DFT results

MACE-MPA-0 (machine-learned potential) run on NaLi3Mn2Br4Cl4 (space group Pm) finished: formation enthalpy = -1.50 eV/atom
r2SCAN run on Sc5PtNi4 (space group P4/mmm) finished: density of electronic states g(E) within roughly 0.2 eV on either side of the Fermi level = 0.684 states/eV per atom
r2SCAN run on YTi2Co2(100) surface (space group No. 139), slab thickness = 16.4 Å finished: γ_surf = 1.95 J m⁻²
N12 run on Ba7Al13 (space group P-3m1), K substituting for Ba (site 2 of 4), 1 in 14 (remark: doubtful: it includes the strain energy of another functional's geometry) finished: substitutional energy = 1.60 eV
HSE06 run on RhPt4Pd7 (space group P-3m1), Au substituting for Pt (site 2 of 2), 8.33% Au finished: density of electronic states g(E) within roughly 0.4 eV on either side of the Fermi level = 1.169 states/eV per atom
SCAN+rVV10 run on Tc2P3, (100)-oriented slab, around 10 angstroms thick, outermost phosphorus swapped out for arsenic finished: workfunction = 5.01 eV
PBEsol run on ordered Li2PbSn0.5Ge0.5S2Se2 (space group No. 3) (remark: doubtful: the cell and its end members may not have kept one structure) finished: alloy formation enthalpy from the P2 parent compounds Li2PbSnS2Se2 and Li2PbGeS2Se2 = 3.419 meV/atom
sX-LDA run on PbZrF6 (space group No. 67) finished: calculated smallest direct gap = 6.419 eV
PBEsol run on WMo9Ge6 (space group C2), neutral W-on-Ge antisite (next to 9 Mo and 1 W), 32-atom cell finished: density of electronic states g(E) within roughly 0.4 eV on either side of the Fermi level = 0.672 states/eV per atom
optB86b-vdW run on CuIrS2(11-20) surface (space group No. 166), slab thickness = 14.3 Å finished: ionization energy = 5.35 eV
r²SCAN+rVV10+SOC run on Ca2SnO4 (space group No. 55), Mg replacing Ca, sublattice concentration 1/8 (remark: doubtful: it includes the strain energy of another functional's geometry) finished: substitutional energy = 1.39 eV
AM05 run on ordered Ba0.5Sr1.5Sb2O7 (space group No. 38) (remark: doubtful: it includes the strain energy of another functional's geometry) finished: formation enthalpy = -1.90 eV/atom
PET-OMAD-S (machine-learned potential) run on Ga4Al2P3As3 (space group No. 6), neutral Al-on-Ga antisite (next to 2 As and 2 P), supercell size: 24 atoms, reference: pure elements finished: formation energy = -0.28 eV
rev-vdW-DF2 run on AuGaBrI3 (space group P1), sheet, 1 layer (remark: doubtful) finished: electron affinity (EA) = 4.13 eV
HSE06 run on LuBiO3(11-20) surface (space group No. 161), slab thickness = 11.8 Å finished: ⟨d_NN⟩ = 2.128 Å, film thickness measured between the outermost atomic centers = 11.06 Å, shortest nearest-neighbor distance = 2.037 Å
r2SCAN run on Ta3TiC4 (space group I4/mmm) finished: formation enthalpy = -0.85 eV/atom
r²SCAN+rVV10 run on La4CoTe2 (space group No. 139) (remark: doubtful: it includes the strain energy of another functional's geometry) finished: formation enthalpy = -1.00 eV/atom
r2SCAN run on Mg3IrCu(100) surface (space group No. 63), slab thickness = 6.7 Å (remark: doubtful: the cell's symmetry or starting geometry may have kept it from a lower structure) finished: ⟨d_NN⟩ = 2.592 Å, film thickness measured between the outermost atomic centers = 4.992 Å, shortest nearest-neighbor distance = 2.474 Å
r²SCAN+rVV10 run on NiRe2O8 (space group No. 164) finished: maximum local spin moment = 1.707 Bohr magnetons
r2SCAN run on ordered MoSSe0.5Te0.5, As replacing S (site 2 of 2) in a sheet, doped with 12.5% arsenic (remark: doubtful) finished: ionization energy = 5.25 eV
r²SCAN+rVV10 run on Co2Ge(001) surface (space group No. 129), slab thickness = 5.8 Å finished: workfunction = 4.68 eV
HSE06+D3 run on HfNAt (space group No. 59), freestanding sheet, 1-layer slab finished: calculated bandgap energy = 2.02 eV
r2SCAN run on Al2Se3 (space group No. 109), Zn replacing Al, sublattice concentration 1/16 finished: substitutional energy = 1.88 eV
PBEsol run on Cu2HfP2 (space group P-3m1), Sc substituting for Hf, 1 in 6 finished: density of electronic states g(E) within roughly 0.4 eV on either side of the Fermi level = 0.147 states/eV per atom